When the (301) surface of SrGeN2 [I-42d] is calculated with r2SCAN (remark: may be polar), the surface energy γ is 1.46 J/m². We ran r2SCAN on the (201) surface plane of Au7Cu11Si2 [#5] and found that its surface energy γ is 1.23 J/m².